We ran r2SCAN + SOC + Boltzmann transport on Ru2Al3 in I4/mmm (remark: the same calculation in r2SCAN missed its lab check) and found that its electron-phonon resistivity at 373 K along [100] is 8.72 μΩ cm, its ρph along the c axis at 373 K is 30.0 μΩ cm and its phonon-limited electrical resistivity at 373 K, averaged over directions is 11.4 μΩ cm.
When the reaction Si-O + NH3 → Si-NH2 + H-O of one molecule with one Si-O bond in amorphous Si4O5N2 (at one 1.65 Å bond picked for a low transition state, with the attacked Si bonded to 2 O and 2 N, and the leaving O to 2 Si at an angle of 91° to the bond) is calculated with rev-vdW-DF2 on r2SCAN+rVV10 geometries (remark: the same calculation in r2SCAN+rVV10 missed its lab check on reaction energies; a learned potential made the glass), the ΔrE relative to the infinitely separated molecule and glass, negative if exoergic is -0.22 eV.
When the reaction Si-O + HF → Si-F + H-O of one molecule with one Si-O bond in organosilicate glass (SiCOH) with one methyl group to each Si (modelled as Si22C22O33H66) (at one 1.63 Å bond picked as typical, with the attacked Si bonded to 3 O and 1 C, and the leaving O to 2 Si at an angle of 133° to the bond) is calculated with r2SCAN on r2SCAN+rVV10 geometries (remark: not checked against measurements; the glass is a bond-switching model), the pre-reactive complex energy relative to the separated reactants (free molecule and empty glass) is -0.16 eV.
We ran r²SCAN on C on N's site next to C on Si's site in β-Si3N4 in P63/m (charge +3, on the N site with 3 Si at 1.73 to 1.74 Å) (remark: such values missed their lab check) and found that its initial-state N 1s BE shift vs. pristine bulk (one atom, 1.9 Å from defect center) is 4.06 eV, its initial-state N 1s BE shift vs. pristine bulk (one atom, 2.0 Å from defect center) is 3.25 eV, its initial-state N 1s BE shift vs. pristine bulk (one atom, 2.1 Å from defect center) is 3.22 eV, its initial-state Si 2p BE shift vs. pristine bulk (one atom, 2.3 Å from defect center) is 1.97 eV, its initial-state N 1s BE shift vs. pristine bulk (one atom, 2.9 Å from defect center) is 1.60 eV and its initial-state ΔBE(N 1s) w.r.t. perfect crystal (one atom at r = 3.1 Å from defect center, 3rd highest value of 3 site types at this r) is 1.24 eV.
We ran ωB97M-V//PBE0-D3(BJ) on the gas-phase reaction SiH(NMe2)3 + H2O → SiH(NMe2)2(OH) + HNMe2 (remark: not checked against measurements) and found that its ΔH_298K for the reaction is -40.3 kJ mol⁻¹, its reaction Gibbs free energy at 298 K and 1 bar is -50 kJ mol⁻¹, its reaction Gibbs free energy at 500 K and 1 bar is -57 kJ mol⁻¹ and its reaction Gibbs free energy at 700 K and 1 bar is -65 kJ mol⁻¹.
We ran ωB97M-V/SMD//B3LYP-D4 on the aqueous cleavage of the Ge-Si bond of Ge(OSiH3)(SiH3)2-SiH3 (a cluster model of SiGe under its native oxide) by HF2⁻ (3 further explicit waters, etchant at 1 mol/L, associative path) (remark: this method missed its lab check; ωB97M-V's barriers for Ge and SiGe are far above those from measured etch rates) and found that its effective activation Gibbs energy at 25 °C (maximum rise above the lowest preceding minimum, reactants included) is 145.5 kJ mol⁻¹, its log10(k_Eyring/s⁻¹) per bond at 25 °C with 1 mol/L etchant is -12.7 and its per-bond log_10(k_TST/L mol⁻¹ s⁻¹) at 25 °C in the dilute limit is -12.7.
We ran ωB97X-D3(BJ) on gaseous C2HF3⁺ (doublet, cation of: trifluoroethylene) and found that its C-F bond length (min.) is 1.262 Å, its r_max(C–F) is 1.273 Å, its C–H bond length is 1.088 Å and its C–C distance is 1.416 Å.
We ran r2SCAN+rVV10 on iPrOH adsorbed on amorphous InGaZnO4 with 6.9 OH per nm² (coverage 0.86 per nm², intact) (remark: not checked against measurements; one small patch, and a learned potential made the glass; the surface is metastable, as it has a lower form) and found that its energy of adsorption, negative when adsorption is favorable is -1.14 eV.
When the gas-phase ligand exchange Hf(CH3O)4 + AlH3 → HfH(CH3O)3 + AlH2(CH3O) is calculated with ωB97X-D3(BJ), the S(TS) − ΣS(isolated starting reactants) at 298 K and 1 bar for step 2 of 2 on the singlet path is -150.3 J/(mol K) and the ΔZPE‡ relative to separated reactants (singlet path, step 2 of 2) is 17.1 kJ mol⁻¹.
When an O atom (bonded to 1 In and 3 Zn at 1.94 to 2.06 Å) in amorphous InGaZnO_x (In/Ga/Zn molar ratio 1/1/2) (defect-free, quenched sample 3) is calculated with LAK on r2SCAN geometries (remark: such values missed their lab check; a learned potential made the glass; the sign means little, as η is near 1), the C_Q(¹⁷O) is 2.36 MHz.
We ran transition-state theory on r2SCAN+rVV10 on (diisopropylamino)silane adsorbed on a full inhibitor layer of aniline (bound by aniline → C6H6N* + ½ H2; 2.0 per nm²), less one molecule per cell, on bare (110) face of tungsten (1.48 nm² cell) (remark: not checked against measurements; with estimated vibrations) and found that its Arrhenius parameter Ea of molecular desorption at 250 °C is 3.74 eV, its log10 of the prefactor of molecular desorption in s⁻¹ at 250 °C is 18.7, its lg(k_des/s⁻¹), molecular desorption, T = 150 °C is -25.8, its lg(k_des/s⁻¹), molecular desorption, T = 250 °C is -17.3 and its lg(k_des/s⁻¹), molecular desorption, T = 350 °C is -11.5.
We ran r2SCAN+rVV10 on a free-standing wurtzite (P6_3mc) ZnO(10-10) slab with 6 cation layers (2×1 cell, with 1 × (O added as a peroxide) on each face per 34 Å² cell) (remark: not checked against measurements) and found that its average bond length of 3-fold coordinated surface O is 1.87 Å, its ⟨q_Bader⟩ of surface O_3c is -1.20 e, its average bond length of 4-fold coordinated surface O is 1.96 Å, its ⟨q_Bader⟩ of surface O_4c is -1.26 e, its mean bond length of peroxide O bound to 1 cation (at the surface) is 1.88 Å and its mean Bader charge of peroxide O bound to 1 cation (at the surface) is -0.57 e.
We ran ωB97M-V/C-PCM//B3LYP-D4 on the aqueous-phase reaction between H3PO4 and GeF(OH)3 giving P(O)(OH)2(OGe(OH)3) and HF (undissociated molecules at 1 mol/L in pure water, no explicit solvent) (remark: checked against only a few measurements) and found that its reaction free energy at 25 °C is 26.6 kJ mol⁻¹.
When aqueous [ZnBr(H2O)5]⁺ (octahedral, singlet) is calculated with ωB97M-V/SMD//B3LYP-D4 with no outer waters, the Zn–Br Wiberg bond index is 0.25, the lowest Zn–O(H2O) WBI is 0.09 and the largest Zn–water Wiberg bond order is 0.10.
When the etch step *Ga + *NH + HCl(g) + H2O(g) → *Ga-Cl + *NH-H + H2O(g) (HCl splitting its H-Cl bond over Ga and NH, with H2O as the proton's relay) on GaN(10-10) surface with one OH on every surface Ga atom and one H on every surface N atom (0.99 nm² cell) is calculated with r2SCAN+rVV10, the newly formed Ga–Cl bond distance in the product state is 2.32 Å and the newly formed N–H bond distance in the product state is 1.02 Å.
We ran HISS on a carbon interstitial in diamond-cubic germanium in Fd-3m (net spin 1 μB at charge +1 and 0 μB at charge 0) (remark: the spin is unsure; such values missed their lab check) and found that its emission linewidth at 0 K for electron capture by the +1 charge state is 0.12 eV and its free-to-bound emission linewidth at 0 K (hole capture in charge state 0) is 0.14 eV.
When carbon on the nitrogen site in BN (boron nitride) in F-43m is calculated with HSE (remark: not checked against measurements), the emission linewidth at 300 K for electron capture by the 0 charge state is 0.73 eV.
When substitutional Sn at a lattice site 4.5 Å below the stepped Rh(211) surface is calculated with r2SCAN+rVV10 on rescaled rev-vdW-DF2 geometries (remark: the same calculation in rev-vdW-DF2 missed its lab check on pure metals; the slab may have a lower magnetic state), the E_sub (Sn replacing Rh, solid α-Sn and solid Rh references) is -0.49 eV.
When the gas-phase dissociation GaH3(NH3)⁺ (in loosely held pieces) → GaH3 + NH3⁺ is calculated with ωB97M-V//ωB97X-D3(BJ) (remark: not checked against measurements), the 0 K dissociation energy is 2.37 eV.
When an iron interstitial in diamond cubic silicon (charge 0, spin 1, about Td symmetry, nucleus: Si with 4 Si at 2.35 to 2.36 Å, 4.52 Å from the atom with the most spin, mean of 12 alike) is calculated with DD-PBE0 on HSE06 geometries, the atomic spin population (Voronoi partitioning) is 0.003 electrons.
We ran CCSD(T)//ωB97X-D3(BJ) on the gas-phase ion-pair formation e⁻ + SnCl → Sn⁺ + Cl⁻ + e⁻ (remark: not checked against measurements) and found that its thermochemical onset at 0 K is 7.41 eV.
We ran scalar-relativistic r2SCAN on an isolated pair of neutral H and P atoms (lowest electronic state found, positive if the P end is positive) and found that its dipole moment function μ(R) at R = 0.05 Å is -0.23 D, its dipole moment function μ(R) at R = 0.07 Å is -0.41 D, its dipole moment function μ(R) at R = 0.1 Å is -0.63 D, its dipole moment function μ(R) at R = 0.125 Å is -0.74 D, its dipole moment function μ(R) at R = 0.15 Å is -0.79 D and its dipole moment function μ(R) at R = 0.2 Å is -0.78 D.
When one N2 molecule in non-crystalline SiBCN with 8 atom % H (represented by Si28B24N54C8H10) (at one cell's bottleneck, in a ring of 3 Si, 4 B, 1 C and 6 N atoms, centred 1.4 Å from the nearest atom of the undisturbed glass, closest contact N to H 1.91 Å) is calculated with transition-state theory on r2SCAN+rVV10 (remark: not checked against measurements; the glass is a bond-switching model; for the intact gas, which may also react with the glass; uncertain by an order of magnitude or more; a real film may be far more permeable), the base-10 logarithm of the gas permeability of that cell in mol/(m·s·Pa) at 25 °C in the dilute limit is -49.7, the base-10 logarithm of the gas permeability of that cell in mol/(m·s·Pa) at 200 °C in the dilute limit is -37.0 and the base-10 logarithm of the gas permeability of that cell in mol/(m·s·Pa) at 400 °C in the dilute limit is -30.6.
When a Cl atom (in Cl3Hf; bonded to Hf; accepting an H bond from O; one of 3 alike) of the adsorbed product of the step O-H* + HfCl4 → O-HfCl3* + HCl on α-quartz SiO2(10-10) with 7.6 vicinal silanols per nm² (coverage 0.76 per nm²) is calculated with HSE06 ΔSCF on r2SCAN+rVV10 geometries (remark: its lab check passed, but had no case like this; the product may have lower forms), the Cl 2p3/2 core ionization energy (relative to the vacuum level of the surface with no adsorbate, calibrated using one experimental peak) is 204.54 eV.
We ran GGA-PBEsol on the band of the O-H stretch of weakly hydrogen-bonded OH bonded to two Zr (one mode per cell) at the reacting site after the step O-H* + HfCl4 → O-HfCl3* + HCl on hydroxylated m-ZrO2(-111) surface at a bridging OH coverage of 4.5 nm⁻² (1.3 nm² cell) (remark: not checked against measurements; the product may have lower forms) and found that its infrared band strength per cell for out-of-plane polarisation is 53 km/mol.
We ran RPBE//rev-vdW-DF2 on scission of SiOH* into OH* and Si* on an Si-terminated Mo5Si3(110) surface (remark: not checked against measurements) and found that its reaction energy with each species adsorbed separately is 0.47 eV.
We ran PBEsol on r2SCAN geometries on F on O's site (2.4 Å into the amorphous SiO2 from the electrode's outer plane; nearest its centre are F at 0.0 Å, Si at 1.6 Å and Ru at 2.4 Å) in a stack of metal-insulator-metal stack (amorphous SiO2, Ru(0001) electrodes, O excess of 1.1 atoms/nm²) (remark: atoms' shifts narrowly missed their lab check; one small model of the interface) and found that its initial-state Si 2p binding energy shift due to the defect, for a single atom 1.6 Å from the defect centre is 0.85 eV, its initial-state Ru 3d binding energy shift due to the defect, for a single atom 2.4 Å from the defect centre is -0.35 eV, its initial-state O 1s BE shift due to the defect for the atom with the lower of 2 distinct values 2.6 Å from its center is 0.12 eV, its defect-induced O 1s BE shift without final-state effects (mean of 2 atoms 2.6 Å from the defect center, higher signed value of the 2 site types there) is 0.46 eV, its initial-state Ru 3d binding energy shift due to the defect, for a single atom 3.5 Å from the defect centre is -0.06 eV and its defect-induced initial-state Ru 3d binding-energy shift averaged over 2 atoms 3.6 Å from the defect center is -0.05 eV.
When (Al + Ta)-doped rutile TiO2 (8-f.u. cell, Ti sites substituted with 1 Al and 1 Ta) (lowest arrangement found, (101) film clamped to the lattice of SnO2, space group P1, the ideal rutile cell's axes) is calculated with GGA-PBEsol (remark: not checked against measurements; for one orientation of the dopants; the cell is polar, so this may be a frozen ferroelectric's response; undoped rutile TiO2 comes out much too soft; includes local shifts around the defects), the ionic polarization P_ion (nominal charges) is 6.3 μC/cm2.
We ran optB88-vdW//PBE0-D3(BJ) on the gas-phase reaction HBr → Br + H (remark: not checked against measurements) and found that its ΔH_298K of reaction is 362.9 kJ mol⁻¹.
We ran r²SCAN on Li2PdGa in F-43m (remark: not checked against measurements) and found that its percentage Li s character of the projected density of states at the Fermi level is 6 %, its Li p-orbital share of the PDOS at EF is 4 %, its percentage Pd s character of the projected density of states at the Fermi level is 4 %, its Pd p-orbital share of the PDOS at EF is 3 %, its PDOS_Pd-d(EF)/ΣPDOS(EF) is 21 % and its percentage Ga s character of the projected density of states at the Fermi level is 4 %.
When the reaction Hf(CF3COO)4* + 4 H* (on O) → Hf vacancy holding 4 H + Hf(CF3COO)4(g) at a top Hf atom (originally bonded to 5 O) on clean surface of amorphous HfO2 (1.19 nm² cell) is calculated with ωB97M-V//r2SCAN+rVV10 (remark: not checked against measurements; a state may be metastable; crowded by its periodic images; one patch of a glass that a learned potential made), the energy required for desorption of the etch product is 4.59 eV.
When LaAlSi2 in P-3m1 (r2SCAN structure) is calculated with GGA-PBEsol, the average carrier speed at the Fermi level is 6.39 ×10⁵ m/s.